First-principles data

At the GGA-PBEsol level, TiTa$_{2}$Mo (P4/mmm, tetragonal) (remark: without LO-TO splitting) shows a highest optical phonon frequency at Γ of 249 cm-1.

According to r²SCAN, Ag$_{3}$AuS$_{2}$ (R32, rhombohedral) (remark: without LO-TO splitting) has a highest optical phonon frequency at Γ of 343 cm-1.

According to GGA-PBEsol, NiPtSi$_{4}$ (P2$_{1}$2$_{1}$2, orthorhombic) (remark: without LO-TO splitting) has a highest optical phonon frequency at Γ of 449 cm-1.

At the SevenNet-l3i5 (machine-learned potential) level, PbZn$_{5}$S$_{4}$Te$_{2}$ (R3, rhombohedral) (remark: without LO-TO splitting) shows a highest optical phonon frequency at Γ of 280 cm-1.

At the MACE-MPA-0 (machine-learned potential) level, Mg$_{4}$IrNiIn$_{2}$ (P$\bar{6}$m2, hexagonal) (remark: without LO-TO splitting) shows a highest optical phonon frequency at Γ of 277 cm-1.

At the PET-OMat-S (machine-learned potential) level, RhMn$_{3}$Ag$_{2}$ (Pm, monoclinic) (remark: doubtful; without LO-TO splitting) shows a highest optical phonon frequency at Γ of 210 cm-1.

At the MACE-MPA-0 (machine-learned potential) level, CaPb$_{2}$Te$_{3}$ (Immm, orthorhombic) (remark: without LO-TO splitting) shows a highest optical phonon frequency at Γ of 146 cm-1.

At the GGA-PBEsol level, Si$_{2}$CO$_{6}$ (C2, monoclinic) (+1.5% equibiaxial strain in (001), other strain components zero) (remark: without LO-TO splitting) shows a highest optical phonon frequency at Γ of 1158 cm-1.